Al(N(CH3)2)2Cp adsorbed on Al/Co-terminated CoAl(110) by rev-vdW-DF2 (remark: this method missed its lab check; the program warned about an electronic state) => formation energy referenced to the free CpAl(N(CH$_3$)$_2$)2 molecule -3.45 eV, formation energy taking Al(s), CH$_4$(g), NH$_3$(g) and H$_2$(g) as the reference states 5.78 eV
SiClF$_2$ on MnP-type RhSi(011), Si-terminated, in the b < a < c axis setting by rev-vdW-DF2 (remark: some starts fell apart, so it may be short-lived) => closest Si(ads)–Rh(surf) contact 2.29 Å, closest Cl(ads)–Si(surf) contact 2.37 Å, fluorine–silicon bond length in the adsorbate 1.61 Å, silicon–chlorine bond length in the adsorbate 2.27 Å
O-site N dopant in amorphous InGaZnO (In/Ga/Zn = 3/1/2), at an O site originally bonded to Zn at 1.94 Å, Ga at 1.95 Å, Zn at 2.06 Å, In at 2.24 Å, Fermi level at the conduction band minimum, against ½N2 and ½O2 by HSE06 (relaxed in HSE06) (remark: a learned potential made the glass; not checked against measurements, and a related check on crystals missed; one site in one model; may include the glass's own relaxation) => formation energy at charge +1 4.91 eV, formation energy at charge 0 4.66 eV, formation energy at charge -1 3.41 eV
CH$_3$C(CH)CH$_2$ adsorbate on the Al/Rh-terminated RhAl(110) facet by rev-vdW-DF2 => sum of net atomic Bader charges over the adsorbate -0.88 e, ΔΦ$_{ads}$ at an area of 1.01 nm² per adsorbate -0.66 eV, ω$_{max}$ of the adsorbate (harmonic) 3022 cm⁻¹